1. amorphous In-Ga-Zn oxide (In:Ga:Zn = 3:1:2), O atom (bonded to 3 In and 1 Zn; 3.37 Å from the defect) at an O vacancy (charge 0; the missing O was bonded to 1 In and 2 Zn; nearest metals Zn at 1.7 Å, Zn at 1.8 Å, In at 1.8 Å, In at 3.2 Å and Ga at 3.5 Å): LAK on r²SCAN geometries (remark: such values missed their lab check; a learned potential made the glass) oxygen-17 quadrupolar coupling C_Q 1.71 MHz
2. the transition state of the gas-phase ligand exchange WH2(O)Cl2 + SiH4 → WH3(O)Cl + SiH3Cl, singlet path: ωB97X-V length of the forming Si–Cl bond 2.39 Å, BO_Mayer(Si–Cl) of the forming bond 0.61
3. bilayer of BiTeI (Te-Bi-I from the bottom) on BiTeI (I-Bi-Te from the bottom) in AcB CbA stacking, stacking listed bottom to top, anions in uppercase: rev-vdW-DF2 (remark: not checked against measurements) interlayer shear frequency ωS in the rigid-layer model 10.6 1/cm, layer-breathing mode (LBM) frequency for rigid layers 22.2 1/cm
4. bare WC(0001), ending in W, ordered monolayer of the carboxylic acid C13H26O2 (R-COOH → RCOO* + ½ H2, R = dodecyl), 2-molecule cell, 5.47 molecules/nm²: rev-vdW-DF2 (remark: this kind of calculation missed its lab check; such tilts were far too large; a carboxylate has bent over, and binds through its carbon too) mean polar angle of the tail axes w.r.t. the surface normal 28 deg
5. an extra Ir atom in hydrogenated amorphous silicon, with 10% H, Fermi level at mid-gap: HSE06 on r²SCAN geometries (remark: not checked against measurements; a learned potential made the glass; no lower charge was tried; an electronic state is unsure) most stable charge state 0.00 e
6. a-InGaZnO (In:Ga:Zn = 1:1:2), H atom (of a hydroxyl; nearest O at 0.967 and 2.35 Å; its O has In at 2.18 Å (which has 6 O), In at 2.19 Å (6 O)) at an O vacancy holding two H (charge +2; as one H on metal and a hydroxyl; the missing O was bonded to 1 Ga and 2 Zn; nearest metals Ga at 1.9 Å, Zn at 2.0 Å, Zn at 2.5 Å, Ga at 3.3 Å and Zn at 3.4 Å): LAK on r²SCAN geometries (remark: such values missed their lab check, which had only other elements; a learned potential made the glass) C_Q(²H) 0.301 MHz, η (EFG) 0.03
7. Si(100)-(2×1), with one F on each dimer atom, etch step F(g) → F (on the site's own Si), with the surface's Ge-Si (the named bond) parted (the first reaction of F• near the Si-Ge back bond of (*Ge)2(*SiF)SiF; Ge in place of two of the site's Si neighbours), 1.18 nm² cell: r²SCAN+rVV10 (remark: this method missed its lab check on barriers; a barrierless path may exist; a lower path may exist; another bond may react more easily; its electronic state is in doubt; semilocal DFT tends to lower or remove radicals' barriers; the etchant has already bound at the start; the path was followed in a higher electronic state; the saddle covers only part of the step; the saddle may be that of another motion) activation energy of the reverse reaction 1.38 eV
8. uncovered (110) face of molybdenum, surface Mo atom (bonded to 10 Mo, and to F of the adsorbate; level with the adsorbate-free surface's top heavy atom; one of 2 alike) beside intact adsorbed CF3, adsorbate coverage of 0.89 per nm²: r²SCAN on r²SCAN+rVV10 geometries Mo Bader charge (ground state) 0.15 e, Bader charge on Mo in the core-hole state, including the charge of the hole -0.28 e